Q: What does harmonic phonons in HSE06 (with PBEsol+U's Born charges) give for Ba4FeO12Sb2Sr in I4/mmm (element: Sr)?
A: The minimum phonon frequency ω_min from the HSE06 hybrid functional (negative if imaginary, otherwise 0) is -115 1/cm and the highest HSE06 phonon frequency is 837 1/cm.